Within r²SCAN, InAl2NAs2 (P3m1) (ε_biax = +3% in the (0001) plane) is found to have a strain energy of 19.66 meV/atom and a mean in-plane stress σ_∥ (positive = tensile) of 5.020 GPa.